Simulation summary

monoclinic HfO2 in P21/c, Ta on Hf's site next to interstitial H, charge +1, spin 1/2, about C1 symmetry, nucleus: H with 1 O at 0.98 Å and 1 Ta at 2.35 Å, part of the defect, 2.35 Å from the atom with the most spin
functional: DD-PBE0 on HSE06 geometries
remark: this charge is never the stable one
A_iso(¹H): 20.3 MHz
¹H dipolar hyperfine coupling T (A∥ = a_iso + 2T): 4.82 MHz
site spin magnetisation (Voronoi-cell integration): 0.021 electrons